Calculated properties

Task: estimate the GAM result for the (112̄0) CMo₂N₂Ta surface (P6̄m2) (t_film = 5.8 Å).
Answer: workfunction 4.20 eV

Q: What does v2-sregTM give for the (110) Nb₅Ta₃ surface (P4/mmm) (t_film = 11.6 Å)?
A: The workfunction is 4.71 eV.

Q: What does r2SCAN give for the (101) RhW surface (P4/mmm) (t_film = 6.7 Å)?
A: The workfunction is 5.15 eV.

Q: What does PBEsol give for a thin (100)-oriented layer of In₃Zn₂ (t ≈ 11 Å, outermost In atoms replaced with Ga)?
A: The workfunction is 4.30 eV.

Q: What does MGGAC give for the (101) surface of Pd2Ge (I4/mmm) (13.3 Å film)?
A: The workfunction is 4.55 eV.

Q: What does r2SCAN-L give for the (100) surface of BaPtGa3 (I4mm) (13.4 Å film)?
A: The workfunction is 3.40 eV.

Q: What does HSE06 give for the (11-20) surface of AgCuAl4 (P3m1) (7.1 Å film) (remark: doubtful)?
A: The workfunction is 4.07 eV.

Task: estimate the PBEsol result for the (112̄0) Cd₂Gd surface (P6/mmm) (t_film = 4.9 Å).
Answer: workfunction 3.86 eV